Task: estimate the RPBE on r2SCAN geometries result for vacancy-assisted zinc migration in MoP (molybdenum phosphide) in P-6m2 (substitutional on the P site, paired with V_P) (remark: not checked against measurements).
Answer: vacancy–solute binding energy, positive for attraction 0.00 eV

Task: estimate the r2SCAN+rVV10 result for tetragonal (P4mm) BaTiO3(001) sandwiched between short-circuited Pt(001) electrodes (17 cation planes thick, ending in TiO2, fcc Pt strained to fit the film, abrupt single-domain model, with Sn in place of all the outermost cations at its top interface, polarized toward the top interface, reached by spontaneous reversal from the opposite polarity) (remark: not checked against measurements).
Answer: through-thickness electric field in the film (positive along P, negative against it) 3.4 MV/cm

Task: estimate the CCSD(T)//ωB97X-D3(BJ) result for the gas-phase dissociative electron attachment e⁻ + Ge(OH)(OtBu) → Ge(OtBu)⁻ + OH (remark: not checked against measurements).
Answer: thermochemical onset at 0 K 3.88 eV

Task: estimate the harmonic transition-state theory on rev-vdW-DF2 result for Al(C2H5)3* ⟶ Al(C2H5)2* + C2H5* on Al/Sc-terminated Al3Sc(111) with a Cp areal density of 2.5 per nm² (2.03 nm² surface supercell) (remark: this method missed its lab check on clean surfaces' barriers; the surface itself rearranges; may be too fast, as any rise to the separated fragments isn't counted).
Answer: log10 of the forward rate coefficient in s⁻¹ at 200 °C 9.2, log10 of the forward rate coefficient in s⁻¹ at 300 °C 9.7 and log10 of the forward rate coefficient in s⁻¹ at 400 °C 10.1

Task: estimate the r2SCAN result for an arsenic-on-silicon substitution next to a chlorine-on-carbon substitution in 4H-SiC in P63mc (4H phase, q = 0, Si and C lattice sites with 4 Si–C distances of 1.89–1.90 Å and 4 C–Si distances of 1.88–1.90 Å, respectively) (remark: such values missed their lab check; the frozen core may make Si's shifts 10 to 20% too large).
Answer: Si 2p core-electron binding energy shift ΔCEBE referenced to defect-free bulk (initial-state model, mean of 2 atoms at a distance of 2.9 Å from the defect centre) 0.96 eV, ΔEB(Si 2p) w.r.t. perfect bulk (initial-state approx., 1 atom, 3.3 Å from defect center) -0.61 eV and Si 2p core-electron binding energy shift ΔCEBE referenced to defect-free bulk (initial-state model, mean of 3 atoms at a distance of 3.6 Å from the defect centre) 0.12 eV

Task: estimate the B2GP-PLYP-D3(BJ)//ωB97X-D3(BJ) result for the gas-phase ion-pair formation e⁻ + Hf(NHtBu)(OMe)3 → Hf(NHtBu)(OMe)2⁺ (rearranged) + OCH3⁻ + e⁻ (remark: not checked against measurements).
Answer: thermochemical onset at 0 K 9.17 eV

Q: What does r2SCAN molecular dynamics give for the recoil ejection of HCl from the surface of α-quartz SiO2(0001) + 7.0 HCl nm⁻² (added to the bare, siloxane-closed surface) (kick along the outward normal to the group HCl as a whole, which has no covalent bonds to the surface and whose Cl is outermost, 1.44 nm² cell at 0 K, one trajectory after a recoil of 0.1972 eV, the departing fragment being the kicked atoms with any ligands that hung on them, less any that have broken away) (remark: may be off, as the trajectory didn't conserve energy well)?
A: The drag-back force on the escaping fragment at 49.3 fs is 0.03 eV/Å, the drag-back force on the escaping fragment at 100.3 fs is 0.07 eV/Å, the drag-back force on the escaping fragment at 157.3 fs is 0.09 eV/Å, the drag-back force on the escaping fragment at 226.3 fs is 0.09 eV/Å, the drag-back force on the escaping fragment at 314.8 fs is 0.00 eV/Å and the drag-back force on the escaping fragment at 403.3 fs is -0.06 eV/Å.

Task: estimate the HSE06 on r2SCAN geometries result for a Ga atom (bonded to 5 O; to 4 O without the defect; 3.15 Å from the defect) at an O vacancy (charge 0; the missing O was bonded to 3 Ga; nearest metals Ga at 2.1 Å, Ga at 2.1 Å, Ga at 2.3 Å, Ga at 3.0 Å and Ga at 3.2 Å) in Ga2O3 in the amorphous state (remark: such values missed their lab check; a learned potential made the glass).
Answer: ⁷¹Ga QCC (C_Q) 15.1 MHz